{"compound": "Al3GaIn2Sb6", "space_group": "P31m", "method": "SevenNet-l3i5 (machine-learned potential)", "formation enthalpy [eV per atom]": -0.14}